Calculated properties

When Br₃Cl₂F₃ (space group Cm) is calculated with r²SCAN+rVV10, the net magnetization is 0.00 μ_B/atom.
We ran r²SCAN+rVV10 on NiCs₂Cl₆ (space group Fm3̄m) and found that its net magnetization is 0.00 μ_B/atom.
We ran DFT-PBEsol on InAuO₂ (space group I4̄2d) and found that its net magnetization is 0.00 μ_B/atom.
When AlSrHO₂ (space group Ima2) is calculated with r²SCANh, the net magnetization is 0.00 μ_B/atom.
When Ba₂TcO₄CN (space group Cm) is calculated with r²SCAN+rVV10, the net magnetization is 0.00 μ_B/atom.
When CaSrS₄ (space group I422) is calculated with HSE06+D3, the net magnetization is 0.00 μ_B/atom.
When Ru₄Nb₃Sc (space group P4/mmm) is calculated with DFT-r2SCAN, the net magnetization is 0.00 μ_B/atom.
When Cs₂GeI₃Cl (space group Imm2) is calculated with r²SCAN+rVV10, the net magnetization is 0.00 μ_B/atom.
We ran r²SCAN+rVV10 on gallium monofluoride (space group P4/nmm) and found that its net magnetization is 0.00 μ_B/atom.
We ran DFT-r2SCAN on Pb₂TlSb (space group P4/nmm) and found that its net magnetization is 0.00 μ_B/atom.
We ran DFT-r2SCAN on Nb2RuB2 (space group P4/mbm) and found that its net magnetization is 0.00 μ_B/atom.
When AlBe₂Co (space group I4/mmm) is calculated with DFT-r2SCAN, the net magnetization is 0.00 μ_B/atom.
We ran DFT-r2SCAN on CsHfO₅H₅ (space group P1̄) and found that its net magnetization is 0.00 μ_B/atom.
When chalcopyrite CuAlSe2 (space group I-42d) is calculated with DFT-HSE06, the net magnetization is 0.00 μ_B/atom.
We ran DFT-HSE06 on CaIrO3-type calcium titanate and found that its net magnetization is 0.00 μ_B/atom.
When Ga(NH3)H3 (space group P-3) is calculated with HSE06+D3, the net magnetization is 0.00 μ_B/atom.